DFT results

## Mg6CdHgZn4O12 (P1)
GGA-PBEsol results
ΔE_mix vs. P1 Mg3CdZn2O6 and P1 Mg3HgZn2O6: -0.423 meV/atom